Calculated properties

gaseous Mo(CH3)4F2; ωB97X-D3(BJ); net dipole moment: 2.33 D
interstitial H in amorphous In-Sb-O with an In/Sb atomic ratio of 5/1, site-averaged value; HSE06 (relaxed in HSE06) (remark: a learned potential made the glass; not checked against measurements; only 4 of 12 sites gave a value; a larger cell would probably lower r2SCAN's barrier at most sites); minimum one-step migration barrier of H from a metal cation to a lattice oxygen, giving OH, in the -1 charge state: 0.73 eV
atomic O adsorbed on Ir(111) precovered with 3.9 CO per nm², 1.03 nm² cell; rev-vdW-DF2; shortest O–Ir bond length between adsorbate and surface: 2.06 angstrom
cubic ruthenium aluminide [Pm-3m], tensile axis ∥ [210], all other σij = 0; DFT (r2SCAN); true stress at 1% tensile strain: 2.73 GPa; true stress at 2.5% tensile strain: 6.60 GPa; true stress at 5% tensile strain: 12.4 GPa; true stress at 7.5% tensile strain: 17.5 GPa; true stress at 10% tensile strain: 21.9 GPa; true stress at 12.5% tensile strain: 25.6 GPa